* a-SiC:H with 42 at.% H (modeled as Si40C44H60), reaction Si-C + H2O → Si-OH + H-C of one molecule with one Si-C bond, at one 1.9 Å bond picked for a low transition state, with the attacked Si bonded to 4 C, and the leaving C to 4 Si at angles of 86°, 121° and 122° to the bond, in the product: r2SCAN+rVV10 (remark: the glass is a bond-switching model) QTAIM charge of the attacked Si center 2.86 e, Bader charge q(C) of the leaving atom -2.19 e, net Bader charge on the reacting molecule's O -1.42 e, Bader charge of the transferred hydrogen 0.11 e
* amorphous Zn2SiO4, reaction Si-O + H2O → Si-OH + H-O of one molecule with one Si-O bond, at one 1.62 Å bond picked as typical, with the attacked Si bonded to 4 O, and the leaving O to 1 Si and 2 Zn at angles of 120° and 141° to the bond, at the transition state: r2SCAN+rVV10 (remark: a learned potential made the glass; other bonds change too; the highest of 2 saddles; the attacked bond doesn't fully break) QTAIM charge of the attacked Si center 3.24 e, Bader charge q(O) of the leaving atom -1.47 e, net Bader charge on the reacting molecule's O -1.25 e, Bader charge of the transferred hydrogen 0.64 e
* amorphous Hf2Si2O5N2, reaction Si-N + NH3 → Si-NH2 + H-N of one molecule with one Si-N bond, at one 1.78 Å bond picked for a low transition state and for a low product, with the attacked Si bonded to 3 O and 1 N, and the leaving N to 3 Si at angles of 116° and 120° to the bond, in the product: r2SCAN+rVV10 (remark: a learned potential made the glass; other bonds change too) QTAIM charge of the attacked Si center 3.22 e, Bader charge q(N) of the leaving atom -2.01 e, net Bader charge on the reacting molecule's N -1.69 e, Bader charge of the transferred hydrogen 0.47 e
* a-SiN:H with 20 at.% H (Si44N62H26 model), reaction Si-N + HBr → Si-Br + H-N of one molecule with one Si-N bond, at one 1.74 Å bond picked for a low transition state, with the attacked Si bonded to 4 N, and the leaving N to 1 H and 2 Si at angles of 115° and 124° to the bond, in the product: r2SCAN+rVV10 (remark: the glass is a bond-switching model; the molecule falls apart with no barrier; the attacked bond doesn't fully break) QTAIM charge of the attacked Si center 2.96 e, Bader charge q(N) of the leaving atom -1.71 e, net Bader charge on the reacting molecule's Br -0.66 e, Bader charge of the transferred hydrogen 0.47 e
* hydrogen-free a-SiOC containing 9 at.% carbon (Si42C10O64 cell), reaction Si-C + HF → Si-F + H-C of one molecule with one Si-C bond, at one 1.89 Å bond picked as typical, with the attacked Si bonded to 2 O and 2 C, and the leaving C to 4 Si at angles of 84°, 103° and 112° to the bond, before the molecule comes: r2SCAN+rVV10 (remark: the glass is a bond-switching model) QTAIM charge of the attacked Si center 3.01 e, Bader charge q(C) of the leaving atom -2.68 e
* fluorosilicate glass (SiOF) with 7 atomic percent fluorine (model composition Si36F8O68), reaction Si-O + H2 → Si-H + H-O of one molecule with one Si-O bond, at one 1.63 Å bond picked for a low product, with the attacked Si bonded to 4 O, and the leaving O to 2 Si at an angle of 123° to the bond, at the transition state: r2SCAN+rVV10 (remark: the glass is a bond-switching model) QTAIM charge of the attacked Si center 3.21 e, Bader charge q(O) of the leaving atom -1.53 e, QTAIM charge of the molecule's attacking H atom -0.50 e, Bader charge of the transferred hydrogen 0.45 e
* phosphosilicate glass with one P to eight Si (modelled as Si32P4O74), reaction Si-O + H2 → Si-H + H-O of one molecule with one Si-O bond, at one 1.63 Å bond picked for a low transition state, with the attacked Si bonded to 4 O, and the leaving O to 2 Si at an angle of 127° to the bond, at the transition state: r2SCAN+rVV10 (remark: the glass is a bond-switching model) QTAIM charge of the attacked Si center 3.22 e, Bader charge q(O) of the leaving atom -1.53 e, QTAIM charge of the molecule's attacking H atom -0.53 e, Bader charge of the transferred hydrogen 0.48 e
* amorphous silicon nitride with excess silicon and 13 at.% incorporated H (SiN:H, simulated as Si52N56H16), reaction Si-N + HF → Si-F + H-N of one molecule with one Si-N bond, at one 1.79 Å bond picked for a low product, with the attacked Si bonded to 3 N and 1 Si, and the leaving N to 3 Si at angles of 111° and 128° to the bond, before the molecule comes: r2SCAN+rVV10 (remark: the glass is a bond-switching model) QTAIM charge of the attacked Si center 1.93 e, Bader charge q(N) of the leaving atom -2.28 e
* hydrogenated amorphous silicon carbonitride (SiCN:H) with 39% H (modelled as Si36N22C28H54), reaction Si-C + HBr → Si-Br + H-C of one molecule with one Si-C bond, at one 1.89 Å bond picked for a low transition state, with the attacked Si bonded to 1 H, 2 N and 1 C, and the leaving C to 1 H and 3 Si at angles of 99°, 112° and 124° to the bond, at the transition state: r2SCAN+rVV10 (remark: the glass is a bond-switching model; the highest of 2 saddles) QTAIM charge of the attacked Si center 2.86 e, Bader charge q(C) of the leaving atom -1.93 e, net Bader charge on the reacting molecule's Br -0.50 e, Bader charge of the transferred hydrogen 0.29 e
* amorphous SiO2 with one OH group to six Si (modelled as Si36O75H6), reaction Si-OH + HCl → Si-Cl + H2O of one molecule with one Si-OH bond, at one 1.62 Å bond picked as typical, with the attacked Si bonded to 4 O, and the leaving O to 1 H and 1 Si at an angle of 114° to the bond, with the molecule beside it, before it reacts: r2SCAN+rVV10 (remark: the glass is a bond-switching model) QTAIM charge of the attacked Si center 3.25 e, Bader charge q(O) of the leaving atom -1.46 e, net Bader charge on the reacting molecule's Cl -0.42 e, Bader charge of the transferred hydrogen 0.42 e
* organosilicate glass (SiCOH) with CH3/Si = 2/3 (Si27C18O45H54 model), reaction Si-O + HF → Si-F + H-O of one molecule with one Si-O bond, at one 1.64 Å bond picked for a low transition state, with the attacked Si bonded to 3 O and 1 C, and the leaving O to 2 Si at an angle of 127° to the bond, at the transition state: r2SCAN+rVV10 (remark: the glass is a bond-switching model) QTAIM charge of the attacked Si center 3.13 e, Bader charge q(O) of the leaving atom -1.57 e, net Bader charge on the reacting molecule's F -0.82 e, Bader charge of the transferred hydrogen 0.70 e
* amorphous organosilica (SiCOH) with a quarter of its siloxane linkages replaced by Si-CH2-Si (represented by Si32C16O48H32), reaction Si-O + H2 → Si-H + H-O of one molecule with one Si-O bond, at one 1.63 Å bond picked for a low transition state, with the attacked Si bonded to 3 O and 1 C, and the leaving O to 2 Si at an angle of 138° to the bond, at the transition state: r2SCAN+rVV10 (remark: the glass is a bond-switching model) QTAIM charge of the attacked Si center 3.07 e, Bader charge q(O) of the leaving atom -1.53 e, QTAIM charge of the molecule's attacking H atom -0.60 e, Bader charge of the transferred hydrogen 0.55 e
* glassy SiO2, reaction Si-O + H2O → Si-OH + H-O of one molecule with one Si-O bond, at one 1.61 Å bond picked for a low transition state, with the attacked Si bonded to 4 O, and the leaving O to 2 Si at an angle of 132° to the bond, at the transition state: r2SCAN+rVV10 (remark: a learned potential made the glass; a higher saddle may lie on the way) QTAIM charge of the attacked Si center 3.26 e, Bader charge q(O) of the leaving atom -1.55 e, net Bader charge on the reacting molecule's O -1.41 e, Bader charge of the transferred hydrogen 0.66 e
* amorphous SiBCN (hydrogen content 8 at.%, cell composition Si28B24N54C8H10), reaction Si-N + H2 → Si-H + H-N of one molecule with one Si-N bond, at one 1.86 Å bond picked for a low transition state, with the attacked Si bonded to 3 N and 1 C, and the leaving N to 3 Si at angles of 107° and 119° to the bond, with the molecule beside it, before it reacts: r2SCAN+rVV10 (remark: the glass is a bond-switching model) QTAIM charge of the attacked Si center 2.90 e, Bader charge q(N) of the leaving atom -2.25 e, QTAIM charge of the molecule's attacking H atom -0.02 e, Bader charge of the transferred hydrogen 0.02 e
* organosilica glass (SiCOH) with Si:CH3 = 3:1 (model composition Si30C10O55H30), reaction Si-CH3 + HCl → Si-Cl + CH4 of one molecule with one Si-CH3 bond, at one 1.84 Å bond picked for a low product, with the attacked Si bonded to 3 O and 1 C, and the leaving C to 3 H and 1 Si at angles of 111°, 111° and 111° to the bond, with the molecule beside it, before it reacts: r2SCAN+rVV10 (remark: the glass is a bond-switching model) QTAIM charge of the attacked Si center 3.16 e, Bader charge q(C) of the leaving atom -0.81 e, net Bader charge on the reacting molecule's Cl -0.36 e, Bader charge of the transferred hydrogen 0.35 e
* amorphous Si4O5N2, reaction Si-N + H2O → Si-OH + H-N of one molecule with one Si-N bond, at one 1.73 Å bond picked as typical, with the attacked Si bonded to 2 O and 2 N, and the leaving N to 3 Si at angles of 131° and 131° to the bond, with the molecule beside it, before it reacts: r2SCAN+rVV10 (remark: a learned potential made the glass) QTAIM charge of the attacked Si center 3.19 e, Bader charge q(N) of the leaving atom -2.29 e, net Bader charge on the reacting molecule's O -1.26 e, Bader charge of the transferred hydrogen 0.64 e